Q: What does GFN1-xTB (tight binding) give for the indium aluminum nitride In4AlN5 (Imm2) (+2.4% strain along the [010] axis, no transverse cell relaxation) (remark: without LO-TO splitting)?
A: The highest-frequency Γ mode without LO–TO splitting is 460 cm⁻¹.

Q: What does DFT-PBEsol give for Si4C3Ge (I-42m) (pressure: 5 GPa) (remark: without LO-TO splitting)?
A: The highest-frequency Γ mode without LO–TO splitting is 771 cm⁻¹.

Q: What does hybrid DFT (HSE06) give for the strontium palladium hydride SrPdH4 (Immm) (sheared by +1.5% between the [001] and [100] axes) (remark: without LO-TO splitting)?
A: The highest-frequency Γ mode without LO–TO splitting is 1968 cm⁻¹.

Q: What does DFT (r2SCAN) give for CsPdO6Br (P312) (remark: without LO-TO splitting)?
A: The highest-frequency Γ mode without LO–TO splitting is 664 cm⁻¹.